Q: What does DFT (r2SCAN) give for YBO2Se (Cmc21)?
A: The formation energy from the elements is -2.74 eV/atom.

Q: What does r²SCAN+SOC give for BaTiP2 (R-3m)?
A: The formation energy from the elements is -1.10 eV/atom.

Q: What does DFT (PBEsol) give for Pb2Cd2BeSe5 (Cm)?
A: The formation energy from the elements is -0.46 eV/atom.

Task: estimate the r²SCAN+rVV10 result for CeNiHg (P-62m).
Answer: formation energy from the elements -0.33 eV/atom

Task: estimate the SevenNet-0 (machine-learned potential) result for MnIr2Si (Fm-3m).
Answer: formation energy from the elements -0.47 eV/atom

Task: estimate the hybrid DFT (HSE06) result for BaCaCu8As4 (C2/m) (remark: doubtful: it includes the strain energy of another functional's geometry).
Answer: formation energy from the elements -0.40 eV/atom

Task: estimate the DFT (PBEsol) result for Cd2TeSO8 (P-4m2).
Answer: formation energy from the elements -1.05 eV/atom

Q: What does DFT-LDA give for CaHfN2 (P4/nmm)?
A: The formation energy from the elements is -1.74 eV/atom.